Crystal & Symmetry & System & Functional & Remark & Result \\
\hline
α-cristobalite SiO2(101) with 4.9 single silanols per nm², after adding 2.5 HCl per nm² & - & one impact of a neutral 50 eV Ar atom, incident along the normal, on a line that passes 1.64 Å from O 0.3 Å below the top and 1.97 Å from H at the top, slab at 0 K, depths below the host's highest atom, negative above it & r²SCAN molecular dynamics & one trajectory, not a mean & ΔPE at 437.8 fs 16.91 eV \\
aqueous oxidation of the Si-Sb bond of Si(OH)3-SbH2 (a cluster model of antimony-doped silicon) by peracetic acid & - & 3 further explicit waters, etchant at 1 mol/L, one-step oxidation & LC-ωPBE-D3(BJ)/SMD//B3LYP-D4 & this method missed its lab check & reactant-complex free energy at 25 °C, referenced to the free reactants 21.8 kJ mol⁻¹; Gibbs energy of the transition state relative to the separated reactants (Si-O forms, Sb-O forms, Si-Sb breaks, O-O breaks and H transfer, 25 °C) 77.7 kJ mol⁻¹; Gibbs energy ΔG of the post-reactive complex relative to the reactants at infinite separation (25 °C) -421.1 kJ mol⁻¹ \\
diamond-cubic Ge & - & substitutional I (I_Ge), charge +1, no free-carrier scattering, 1e20 defects/cm³ & HSE06 (partly with r²SCAN force constants) + T-matrix and Boltzmann transport & the same calculation in r2SCAN missed its lab check on dopants that give free carriers; rough, as its electronic state depends on the k-points; the force constants are rough & lattice thermal conductivity κL at 200 K 37.5 W/m-K; lattice thermal conductivity κL at 400 K 23.4 W/m-K; lattice thermal conductivity κL at 600 K 17.3 W/m-K \\
bare W₂N(001) crystallizing in the tetragonal β-Mo₂N type & - & ordered monolayer of the phosphonic acid C18H39O3P (R-PO(OH)2 → RPO3H* + ½ H2, R = octadecyl), 3.64 molecules per nm², 2 per cell & rev-vdW-DF2 & this kind of calculation missed its lab check & height of the monolayer's topmost atom above that of the uncoated surface, excluding hydrogen atoms 17.4 Å \\
Ru(CO)₄* → Ru(CO)₃* + CO* on Al-terminated RuAl(100) with 5.6 CH₃ nm⁻² preadsorbed & - & 1.07 nm² cell & harmonic transition-state theory on optB88-vdW//rev-vdW-DF2 & the same calculation in rev-vdW-DF2 missed its lab check on clean surfaces' barriers; the layer rearranges into a higher form than its reference, and a lower one may exist; may be too fast, as any rise to the separated fragments isn't counted & base-10 logarithm of the forward reaction rate constant in s⁻¹ at 200 °C 11.4; base-10 logarithm of the forward reaction rate constant in s⁻¹ at 300 °C 11.7; base-10 logarithm of the forward reaction rate constant in s⁻¹ at 400 °C 11.8; log10 of the reactive sticking probability at 300 °C, assuming no blocking by the layer 0.0 \\
a single Mn adatom on bare TiC(100) & - & - & r²SCAN+rVV10 & functionals disagree on its spin & shortest interatomic distance to C at the top of the lowest hopping barrier 2.19 Å; height above the topmost atom of the clean surface at the saddle point of the lowest-barrier hop 1.92 Å; Bader charge at the saddle point of the lowest-barrier hop 0.61 e; absolute Hirshfeld spin moment of the adatom at the saddle point of the easiest hop 4.98 μB \\
θ-TaN(0001), with a full layer of NH in the places of the next N & - & N atom (in C6H18HfN3; bonded to 2 C and Hf; accepting an H bond from N; one of 3 alike) of the adsorbed product of the step N-H* + Hf(NMe2)4 → N-Hf(NMe2)3* + HNMe2, coverage 1.12 per nm² & r²SCAN+rVV10 & an idealized termination; the program warned about the relaxation's electronic state; the product may have lower forms & shortest N–C bond length 1.44 Å; largest bond length d(N–C) 1.45 Å; N-Hf bond distance 2.10 Å; H···acceptor distance of the hydrogen bond accepted from N 2.17 Å; z − z(top heavy atom of the adsorbate-free surface) 2.7 Å \\
4H-SiC & - & defect pair of a substitutional vanadium impurity at the Si site and a C-site vacancy, on the hexagonal site of C and the quasi-cubic site of Si, net spin 0 μB at charge -1 and 1 μB at charge -2, in a metastable form at charge -1 & HISS + one-dimensional multiphonon theory with HSE06 coupling & may be a broken-symmetry spin state; such values missed their lab check badly, and real capture can be far faster & direct MPE electron capture cross section at 300 K (initial charge -1) 4.6e-19 cm² \\
dissociation of SiI₃OCH₃* into SiI₂OCH₃* and I* on the Si-terminated HfSi(210) surface (lattice parameters b < c < a) & - & - & r²SCAN+rVV10//rev-vdW-DF2 & the same calculation in rev-vdW-DF2 missed its lab check; it probably has a faster way to split & transition-state energy relative to the gas-phase reactant -2.49 eV \\
AlMe2(OiPr) adsorbed on a free monolayer of WSe2 & - & coverage 0.66 per nm², intact & r²SCAN+rVV10 & - & Bader charge on the adsorbate (net, positive for electron loss) -0.01 e; vacuum-level change caused by the adsorbate 0.09 eV \\
amorphous oxide with a metal composition of In:Ga:Zn = 1:3:2 & - & O atom (of those within 4 Å) whose 1s level changes most at an O vacancy (charge 0) & HSE06 ΔSCF on r²SCAN geometries & not checked against measurements; a learned potential made the glass; some sites include a lasting rearrangement of the glass & ΔEB(O 1s) relative to the O average in the defect-free film (mean of the 4 sites coordinated to 1 In, 2 Ga and 1 Zn) 0.46 eV; ΔEB(O 1s) relative to the O average in the defect-free film (mean of the 3 sites coordinated to 1 In, 1 Ga and 1 Zn) -0.26 eV \\
(110) NiF₂ & - & top Ni atom (originally bonded to 5 F) carrying 1 PMe3, 1.20 nm² cell & r²SCAN+rVV10 & - & Bader atomic charge of Ni 1.27 e; net Bader charge of all ligands 0.35 e; outward movement of the Ni atom 0.21 Å; shortest surface bond of the Ni atom 2.03 Å; number of surface atoms still bonded to the Ni atom 5 \\
c-BN & - & substitutional Ni impurity at the B site (Ni_B), net spin 2 μB at charge -1 and 1 μB at charge -2 & hybrid DFT (HSE06) & - & charge-state transition level (-/2-) referenced to the VBM 5.12 eV; charge-state transition level (-/2-) under the CBM 0.67 eV \\
amorphous InGaZnO₄ generated with a cooling rate of 270 K/ps & - & O atom (bonded to 2 In, 1 Ga and 1 Zn; 3.04 Å from the defect) at an O vacancy with one H 4.0 Å away (charge -1; as H on metal; the missing O was bonded to 2 In and 1 Ga; the metals nearest to the vacant site are Zn at 1.7 Å, In at 2.0 Å, In at 2.5 Å, Zn at 3.0 Å and Ga at 3.5 Å) & DFT (r2SCAN) & not checked against measurements; a learned potential made the glass; it may ionize in a larger cell; metals trap two of the electrons, and in HSE06 such forms are almost never as stable as charge +1; without the cell's charged background, about 0.2 eV higher per unit of positive charge; with the core hole its sign may differ & O 1s XPS binding energy shift (initial-state approximation) referenced to the mean of all O sites in the defect-free film -0.03 eV; defect-induced initial-state shift in the O 1s binding energy of the same atom -0.17 eV \\
amorphous GeSe2 & - & reaction Ge-Se + HF → Ge-F + H-Se of one molecule with one Ge-Se bond, at one 2.44 Å bond picked for a low transition state, with the attacked Ge bonded to 2 Se, and the leaving Se to 2 Ge at an angle of 94° to the bond, at the transition state & r²SCAN+rVV10 & a learned potential made the glass; the attacked bond doesn't fully break & imaginary normal-mode frequency with the remainder of the glass matrix immobilized 580 cm-1; d(Ge–Se) between the attacked and leaving atoms 2.64 Å; Ge–F_mol distance at the attacked Ge 2.01 Å; separation of the migrating hydrogen from the molecule-derived fluorine 1.32 Å; distance between the leaving-group selenium and the transferring hydrogen 1.63 Å \\
SnO₂ & P4₂/mnm & brittle cleavage parallel to the (110) crystallographic plane, rutile-type structure & DFT (r2SCAN) & this method missed its lab check; leaves out plastic flow and lattice trapping & lowest mode-I Griffith critical stress intensity KG among all crack-front directions 0.79 MPa m^0.5; maximum Griffith mode-I fracture toughness over crack-front directions 0.94 MPa m^0.5 \\